Hg₂P₂O₇·2H₂O in P-1, No. 2 was studied in DFT-r2SCAN, where its first-neighbor distance r(H–O) equals 0.98 Å, its first-neighbor distance r(P–O) equals 1.50 Å and its first-neighbor distance r(Hg–O) equals 2.16 Å.
the La-Pd-Al compound La₂PdAl₇ in P-4m2, No. 115 was studied in DFT-r2SCAN, where its minimum Al–Al interatomic distance equals 2.56 Å, its first-neighbor distance r(Pd–Al) equals 2.56 Å and its first-neighbor distance r(La–Al) equals 3.29 Å.
Zr2TaMo3 in R-3m was studied in DFT-r2SCAN, where its minimum Mo–Mo interatomic distance equals 2.68 Å, its first-neighbor distance r(Ta–Mo) equals 2.73 Å and its first-neighbor distance r(Zr–Ta) equals 3.15 Å.
Cl₆O₂PSb in P2₁/c, No. 14 was studied in r2SCAN+rVV10, where its first-neighbor distance r(P–O) equals 1.51 Å, its first-neighbor distance r(P–Cl) equals 1.97 Å, its first-neighbor distance r(Sb–O) equals 2.07 Å and its first-neighbor distance r(Sb–Cl) equals 2.32 Å.
the Ca-Pd compound Ca₄Pd₃ in R-3m, No. 166 was studied in DFT-r2SCAN, where its first-neighbor distance r(Ca–Pd) equals 2.99 Å.
LiAgS (lithium silver sulfide) in Cmme, No. 67 was studied in DFT-r2SCAN, where its first-neighbor distance r(Ag–S) equals 2.40 Å and its first-neighbor distance r(Li–S) equals 2.46 Å.
TlSrTbBr6 in P-31c was studied in r2SCAN+rVV10, where its first-neighbor distance r(Tb–Br) equals 2.81 Å, its first-neighbor distance r(Sr–Br) equals 3.03 Å and its first-neighbor distance r(Tl–Br) equals 3.28 Å.
Within DFT-r2SCAN, Li₃PdF₆ (lithium palladium fluoride) in R-3, No. 148 is found to have a first-neighbor distance r(Li–F) of 1.92 Å and a first-neighbor distance r(Pd–F) of 1.92 Å.
Within DFT-r2SCAN, AgHgRhF6 in P-31c is found to have a first-neighbor distance r(Rh–F) of 1.98 Å, a first-neighbor distance r(Hg–F) of 2.34 Å and a first-neighbor distance r(Ag–F) of 2.43 Å.
Within r2SCAN+rVV10, TlAgIn2Cl8 in R-3 is found to have a first-neighbor distance r(In–Cl) of 2.37 Å, a first-neighbor distance r(Ag–Cl) of 2.72 Å and a first-neighbor distance r(Tl–Cl) of 3.53 Å.
Within DFT-r2SCAN, the Ag-Au-Al compound Ag₃Au₃Al₂ in Pmmm, No. 47 is found to have a first-neighbor distance r(Au–Al) of 2.75 Å, a minimum Ag–Ag interatomic distance of 2.77 Å and a first-neighbor distance r(Ag–Au) of 2.79 Å.
Br₃RbSe in P1, No. 1 was studied in r2SCAN+rVV10, where its first-neighbor distance r(Se–Br) equals 2.42 Å and its first-neighbor distance r(Rb–Br) equals 3.43 Å.
Within r2SCAN+rVV10, C29H35NO6 in P1 is found to have a first-neighbor distance r(C–H) of 1.08 Å, a first-neighbor distance r(C–O) of 1.21 Å, a minimum C–C interatomic distance of 1.35 Å and a first-neighbor distance r(C–N) of 1.41 Å.
the Ti-Co-Rh compound Ti₂CoRh in Fm-3m, No. 225 was studied in DFT-r2SCAN, where its first-neighbor distance r(Ti–Co) equals 2.64 Å and its first-neighbor distance r(Ti–Rh) equals 2.64 Å.
Within DFT-r2SCAN, Ca2Ru2Al in Immm is found to have a minimum Ru–Ru interatomic distance of 2.39 Å, a first-neighbor distance r(Ru–Al) of 2.55 Å and a first-neighbor distance r(Ca–Ru) of 3.10 Å.
C12H19BO3 in P-1 was studied in r2SCAN+rVV10, where its first-neighbor distance r(H–O) equals 0.98 Å, its first-neighbor distance r(C–H) equals 1.08 Å, its first-neighbor distance r(C–O) equals 1.35 Å, its first-neighbor distance r(B–O) equals 1.37 Å and its minimum C–C interatomic distance equals 1.38 Å.